Simulation summary

According to PBEsol, P$_\text{Si}$ in CoSi$_{2}$ [Fm-3m, #225] (remark: not checked against measurements) has a formation energy relative to that of P's most stable site (extreme Co-rich limit, where a native defect costs no energy) of 0.00 eV, a formation energy relative to that of P's most stable site (extreme Si-rich limit, where a native defect costs no energy) of 0.40 eV and a formation energy relative to that of P's most stable site (chemical potentials midway between their two extremes) of 0.00 eV.
At the RPBE level, P$_\text{i}$ in NiSi [Pnma, #62] (remark: not checked against measurements; a host atom left its site as it relaxed) shows a formation energy relative to that of P's most stable site (extreme Ni-rich limit, where a native defect costs no energy) of 4.44 eV, a formation energy relative to that of P's most stable site (extreme Si-rich limit, where a native defect costs no energy) of 2.60 eV and a formation energy relative to that of P's most stable site (chemical potentials midway between their two extremes) of 3.50 eV.
According to r2SCAN, P$_\text{Pt}$ in PtSi [Pnma, #62] (remark: not checked against measurements; the crystal distorts easily, so it may depend on the cell) has a formation energy relative to that of P's most stable site (extreme Pt-rich limit, where a native defect costs no energy) of 1.20 eV, a formation energy relative to that of P's most stable site (extreme Si-rich limit, where a native defect costs no energy) of 0.09 eV and a formation energy relative to that of P's most stable site (chemical potentials midway between their two extremes) of 0.64 eV.
At the RPBE level, P on Co's site in CoSi [P213] (remark: not checked against measurements; may not be converged with the cell's size) shows a formation energy relative to that of P's most stable site (extreme Co-rich limit, where a native defect costs no energy) of 5.25 eV, a formation energy relative to that of P's most stable site (extreme Si-rich limit, where a native defect costs no energy) of 1.80 eV and a formation energy relative to that of P's most stable site (chemical potentials midway between their two extremes) of 3.53 eV.
According to RPBE, P$_\text{i}$ in Ta [Im-3m, #229] (remark: not checked against measurements) has a formation energy relative to that of P's most stable site of 0.50 eV.
At the RPBE level, P$_\text{Ni}$ in Ni$_{2}$Si [Pnma, #62] (4c nickel site, first neighbor a silicon atom 2.29 Å away) (remark: not checked against measurements) shows a formation energy relative to that of P's most stable site (extreme Ni-rich limit, where a native defect costs no energy) of 3.57 eV, a formation energy relative to that of P's most stable site (extreme Si-rich limit, where a native defect costs no energy) of 0.50 eV and a formation energy relative to that of P's most stable site (chemical potentials midway between their two extremes) of 2.03 eV.
At the PBEsol level, P$_\text{i}$ in TaSi$_{2}$ [P6$_{2}$22, #180] (remark: not checked against measurements) shows a formation energy relative to that of P's most stable site (extreme Ta-rich limit, where a native defect costs no energy) of 5.21 eV, a formation energy relative to that of P's most stable site (extreme Si-rich limit, where a native defect costs no energy) of 3.16 eV and a formation energy relative to that of P's most stable site (chemical potentials midway between their two extremes) of 4.18 eV.
At the RPBE level, interstitial P in Ru [P63/mmc] (remark: not checked against measurements) shows a formation energy relative to that of P's most stable site of 2.65 eV.
At the r2SCAN level, P$_\text{i}$ in Al [Fm-3m, #225] (remark: not checked against measurements; a host atom left its site as it relaxed; may not be converged with the cell's size) shows a formation energy relative to that of P's most stable site of 1.70 eV.
According to PBEsol, P$_\text{Mo}$ in Mo [Im-3m, #229] (remark: not checked against measurements) has a formation energy relative to that of P's most stable site of 0.00 eV.
At the PBEsol level, P$_\text{Ag}$ in Ag [Fm-3m, #225] (remark: not checked against measurements) shows a formation energy relative to that of P's most stable site of 0.00 eV.
At the PBEsol level, P$_\text{Si}$ in VSi$_{2}$ [P6$_{2}$22, #180] (remark: not checked against measurements) shows a formation energy relative to that of P's most stable site (extreme V-rich limit, where a native defect costs no energy) of 0.00 eV, a formation energy relative to that of P's most stable site (extreme Si-rich limit, where a native defect costs no energy) of 0.00 eV and a formation energy relative to that of P's most stable site (chemical potentials midway between their two extremes) of 0.00 eV.
At the PBEsol level, P$_\text{Ni}$ in NiAl [Pm-3m, #221] (remark: not checked against measurements) shows a formation energy relative to that of P's most stable site (extreme Ni-rich limit, where a native defect costs no energy) of 2.27 eV, a formation energy relative to that of P's most stable site (extreme Al-rich limit, where a native defect costs no energy) of 0.28 eV and a formation energy relative to that of P's most stable site (chemical potentials midway between their two extremes) of 1.27 eV.
At the PBEsol level, P$_\text{Au}$ in Au [Fm-3m, #225] (remark: not checked against measurements) shows a formation energy relative to that of P's most stable site of 0.00 eV.
At the PBEsol level, P$_\text{Rh}$ in RhSi [Pnma, #62] (remark: not checked against measurements) shows a formation energy relative to that of P's most stable site (extreme Rh-rich limit, where a native defect costs no energy) of 6.40 eV, a formation energy relative to that of P's most stable site (extreme Si-rich limit, where a native defect costs no energy) of 0.37 eV and a formation energy relative to that of P's most stable site (chemical potentials midway between their two extremes) of 3.38 eV.
At the PBEsol level, off-center substitutional P at the Mo site in MoSi$_{2}$ [I4/mmm, #139] (remark: not checked against measurements) shows a formation energy relative to that of P's most stable site (extreme Mo-rich limit, where a native defect costs no energy) of 8.86 eV, a formation energy relative to that of P's most stable site (extreme Si-rich limit, where a native defect costs no energy) of 0.23 eV and a formation energy relative to that of P's most stable site (chemical potentials midway between their two extremes) of 4.55 eV.
At the r2SCAN level, P$_\text{i}$ in Rh [Fm-3m, #225] (remark: not checked against measurements) shows a formation energy relative to that of P's most stable site of 0.97 eV.
According to PBEsol, interstitial P in WSi2 [I4/mmm] (remark: not checked against measurements; a host atom left its site as it relaxed; may not be converged with the cell's size) has a formation energy relative to that of P's most stable site (extreme W-rich limit, where a native defect costs no energy) of 7.56 eV, a formation energy relative to that of P's most stable site (extreme Si-rich limit, where a native defect costs no energy) of 4.93 eV and a formation energy relative to that of P's most stable site (chemical potentials midway between their two extremes) of 6.24 eV.